DFT results

## GaN(10-10) surface passivated with one fluorine atom on every top-layer gallium and one hydrogen atom on every top-layer nitrogen, etch step *GaF + HCl(g) → *GaF-Cl + H (on 1 N) (HCl splitting its H-Cl bond), 0.99 nm² cell
r2SCAN+rVV10 results
remark: charges from the smooth valence density
Bader charge of the reacting N atom at the transition state: -1.58 e
Bader charge of the reacting Ga atom at the transition state: 1.75 e
Bader charge of the reacting Cl atom at the transition state: -0.51 e
Bader charge of the reacting H atom at the transition state: 0.35 e